Simulation summary

amorphous phase of In-Ga-Zn-O with 2:1:3 cation stoichiometry, In atom (neighbours O at 1.99, 2.02, 2.12, 2.18 and 2.56 Å; nearest metal Zn at 3.20 Å; 2.36 Å from the defect) at an O vacancy (charge +2; the missing O was bonded to 1 In, 1 Ga and 2 Zn; nearest metals Zn at 2.1 Å, Zn at 2.1 Å, In at 2.4 Å, Ga at 2.6 Å and In at 3.0 Å) by LAK ΔSCF on r2SCAN geometries (remark: not checked against measurements; a learned potential made the glass; without the cell's charged background, about 0.2 eV higher per unit of positive charge) -> In 3d BE shift vs. mean In BE of the defect-free film -0.10 eV
low-density amorphous InGaZnO₄ (4.75 g/cm³), metal with a share of the trapped electrons at interstitial H (charge -1; with two electrons trapped on metals) by LAK ΔSCF on r2SCAN geometries (remark: not checked against measurements; a learned potential made the glass; without the cell's charged background, about 0.2 eV higher per unit of positive charge; some sites may ionize in a larger cell; some sites include a lasting rearrangement of the glass; most sites are probably less stable than at charge +1) -> In 3d BE shift vs. the defect-free film's In mean (average of the 3 sites with 5 O as bonded neighbors) -0.63 eV
amorphous phase of In-Ga-Zn-O with 3:2:1 cation stoichiometry, In atom (with a share of the trapped electrons; neighbours O at 2.21, 2.24, 2.27, 2.37, 2.39 and 2.41 Å; nearest metal In at 2.86 Å; 3.55 Å from the defect) at an O vacancy holding one H (charge -1; as H on metal; the missing O was bonded to 2 In and 1 Zn; nearest metals In at 2.0 Å, Zn at 2.3 Å, In at 2.5 Å, Ga at 2.8 Å and Ga at 3.4 Å) by LAK ΔSCF on r2SCAN geometries (remark: not checked against measurements; a learned potential made the glass; it may ionize in a larger cell; metals trap two of the electrons, and in HSE06 such forms are almost never as stable as charge +1; without the cell's charged background, about 0.2 eV higher per unit of positive charge) -> In 3d BE shift vs. mean In BE of the defect-free film -0.07 eV
a-SiO₂/a-InGaZnO₄ stack (model 2), In atom (bonded to 5 O at 2.07 to 2.23 Å; 4.9 Å into the amorphous InGaZnO4 from the interface) in a stack by PBEsol ΔSCF on HSE06 geometries (remark: atoms' shifts narrowly missed their lab check; one small model of the interface) -> core-level shift (CLS) of In 3d from its mean binding energy at interior sites of the amorphous InGaZnO₄ -0.15 eV, initial-state contribution to the In 3d core-level shift relative to the mean line inside the amorphous InGaZnO₄ -0.17 eV, total minus initial-state In 3d core-level shift (both relative to the mean line inside the amorphous InGaZnO₄) 0.02 eV
amorphous phase of In-Ga-Zn-O with 5:1:3 cation stoichiometry, In atom (neighbours O at 2.03, 2.03, 2.09, 2.34 and 2.40 Å; nearest metal Ga at 3.03 Å; 3.08 Å from the defect) at interstitial H (charge +1; as a hydroxyl; nearest metals Zn at 2.4 Å, In at 2.7 Å, In at 2.9 Å, In at 2.9 Å and In at 2.9 Å) by r2SCAN ΔSCF (remark: not checked against measurements; a learned potential made the glass; includes a lasting rearrangement of the glass; without the cell's charged background, about 0.2 eV higher per unit of positive charge) -> In 3d BE shift vs. mean In BE of the defect-free film 0.23 eV
amorphous In-Ga-Zn oxide (In:Ga:Zn = 4:2:3), In atom (with a share of the trapped electrons; neighbours O at 2.15, 2.16, 2.16, 2.27 and 2.52 Å; nearest metal In at 3.09 Å; 1.73 Å from the defect) at an O vacancy (charge 0; the missing O was bonded to 3 In and 1 Zn; nearest metals In at 1.7 Å, In at 2.1 Å, Zn at 2.4 Å, In at 2.7 Å and Zn at 3.1 Å) by HSE06 ΔSCF on r2SCAN geometries (remark: not checked against measurements; a learned potential made the glass; it may ionize in a larger cell) -> In 3d BE shift vs. mean In BE of the defect-free film -0.73 eV
bixbyite In2O3 (Ia-3), vacancy of O next to a vacancy of O, charge +2, atom: In with 4 O at 2.22 to 2.29 Å, 2.0 Å from the defect by HSE06 ΔSCF on r2SCAN geometries (remark: such values missed their lab check, which had only other elements) -> In 3d core-level shift relative to the same site in the perfect crystal 0.34 eV, In 3d core-level binding energy shift relative to the average over In sites in the perfect crystal 0.35 eV
amorphous ternary oxide containing indium and gallium in a mole ratio of 1 to 1, In atom (with a share of the trapped electrons; neighbours O at 2.16, 2.20, 2.24, 2.25 and 2.30 Å; nearest metal Ga at 2.95 Å; 3.12 Å from the defect) at an O vacancy holding one H (charge -1; as H on metal; the missing O was bonded to 1 In and 2 Ga; nearest metals Ga at 1.9 Å, Ga at 2.0 Å, In at 2.2 Å, In at 3.1 Å and Ga at 3.2 Å) by HSE06 ΔSCF on r2SCAN geometries (remark: not checked against measurements; a learned potential made the glass; it may ionize in a larger cell; metals trap two of the electrons, and in HSE06 such forms are almost never as stable as charge +1; without the cell's charged background, about 0.2 eV higher per unit of positive charge) -> In 3d BE shift vs. mean In BE of the defect-free film -0.43 eV
CuAu-I ordered In₀.₅Ga₀.₅As, v_Ga, In and Ga in alternate (001) planes (the real alloy is mostly random), charge -3, atom: In with 4 As at 2.59 to 2.66 Å, 4.1 Å from the defect by HSE06 ΔSCF on r2SCAN geometries (remark: such values missed their lab check, which had only other elements; one k-point can split like atoms by about 0.3 eV) -> change in indium 3d binding energy from its perfect-crystal value -0.76 eV
amorphous In-Zn oxide (In:Zn = 1:1), In atom (neighbours O at 2.15, 2.16, 2.19, 2.20, 2.24 and 2.54 Å; nearest metal Zn at 3.18 Å; 3.71 Å from the defect) at interstitial H (charge +1; as a hydroxyl; nearest metals In at 2.5 Å, In at 2.7 Å, In at 2.7 Å, Zn at 2.8 Å and Zn at 2.9 Å) by LAK ΔSCF on r2SCAN geometries (remark: not checked against measurements; a learned potential made the glass; includes a lasting rearrangement of the glass; without the cell's charged background, about 0.2 eV higher per unit of positive charge) -> In 3d BE shift vs. mean In BE of the defect-free film 0.00 eV
a-HfO₂/a-In₃GaZn₂O₈ stack, In atom (bonded to 5 O at 2.06 to 2.16 Å; 2.6 Å from the defect's centre; 3.2 Å into the amorphous In3GaZn2O8 from the interface) at N on O's site with added H (charge +2; 1.6 Å into the amorphous In3GaZn2O8 from the interface) in a stack by r2SCAN ΔSCF on HSE06 geometries (remark: atoms' shifts narrowly missed their lab check; one small model of the interface; includes a wider rearrangement of the stack; a lower structure may be missing) -> EB(In 3d, with defect) − EB(In 3d, same atom without defect) 0.53 eV
amorphous phase of In-Ga-Zn-O with 5:1:6 cation stoichiometry, In atom (neighbours O at 2.12, 2.14, 2.17, 2.27, 2.33 and 2.41 Å; nearest metal Zn at 3.02 Å), defect-free, quenched sample 4 by LAK ΔSCF on r2SCAN geometries (remark: not checked against measurements; a learned potential made the glass) -> In 3d BE shift vs. mean In BE of the defect-free film 0.06 eV
amorphous In-Ga oxide (In:Ga = 3:1), metal with a share of the trapped electrons at interstitial H (charge -1; with two electrons trapped on metals) by LAK ΔSCF on r2SCAN geometries (remark: not checked against measurements; a learned potential made the glass; without the cell's charged background, about 0.2 eV higher per unit of positive charge; most sites may ionize in a larger cell; some sites aren't minima in HSE06; some sites include a lasting rearrangement of the glass; most sites are probably less stable than at charge +1) -> In 3d binding energy minus its mean value in the defect-free film (averaged over 25 In sites) -0.51 eV, minimum In 3d core-level shift (CLS) across 25 In sites, referenced to the mean In binding energy in the defect-free film -1.01 eV, maximum ΔEB(In 3d) over 25 In-occupied sites, referenced to the mean for In in the defect-free film -0.08 eV, In 3d BE shift vs. the defect-free film's In mean (average of the 5 sites with 3 O as bonded neighbors) -0.50 eV, In 3d BE shift vs. the defect-free film's In mean (average of the 13 sites with 4 O as bonded neighbors) -0.45 eV, In 3d BE shift vs. the defect-free film's In mean (average of the 7 sites with 5 O as bonded neighbors) -0.63 eV
amorphous phase of In-Ga-Zn-O with 1:4:1 cation stoichiometry, random atom, defect-free by HSE06 ΔSCF on r2SCAN geometries (remark: not checked against measurements; a learned potential made the glass) -> XPS binding-energy shift of In 3d from the indium average in the defect-free film (highest value among 4 sites) 0.13 eV, In 3d ΔBE spread (1σ over 4 sites) 0.27 eV, average O 1s binding energy shift of 16 sites with respect to the O average in the defect-free film 0.19 eV, O 1s core-level binding energy shift relative to the O average in the defect-free film (minimum over 16 sites) -0.41 eV, XPS binding-energy shift of O 1s from the oxygen average in the defect-free film (highest value among 16 sites) 1.12 eV, O 1s ΔBE spread (1σ over 16 sites) 0.44 eV
amorphous phase of In-Ga-Zn-O with 2:2:1 cation stoichiometry, In atom (with a share of the trapped electrons; neighbours O at 2.06, 2.13 and 2.32 Å; nearest metal In at 2.83 Å; 2.84 Å from the defect) at interstitial H (charge -1; as a hydroxyl; nearest metals Ga at 2.4 Å, Zn at 2.4 Å, Ga at 2.6 Å, In at 2.8 Å and Zn at 2.9 Å) by HSE06 ΔSCF on r2SCAN geometries (remark: not checked against measurements; a learned potential made the glass; it may ionize in a larger cell; metals trap two of the electrons, and in HSE06 such forms are almost never as stable as charge +1; without the cell's charged background, about 0.2 eV higher per unit of positive charge) -> In 3d BE shift vs. mean In BE of the defect-free film -0.58 eV
amorphous phase of In-Ga-Zn-O with 2:1:2 cation stoichiometry, In atom (with a share of the trapped electrons; neighbours O at 2.13, 2.21, 2.24, 2.26 and 2.33 Å; nearest metal In at 2.81 Å; 2.71 Å from the defect) at interstitial H (charge -1; as a hydroxyl; nearest metals Ga at 2.3 Å, In at 2.4 Å, Zn at 2.7 Å, In at 2.7 Å and Zn at 2.8 Å) by HSE06 ΔSCF on r2SCAN geometries (remark: not checked against measurements; a learned potential made the glass; it may ionize in a larger cell; metals trap two of the electrons, and in HSE06 such forms are almost never as stable as charge +1; without the cell's charged background, about 0.2 eV higher per unit of positive charge) -> In 3d BE shift vs. mean In BE of the defect-free film -0.42 eV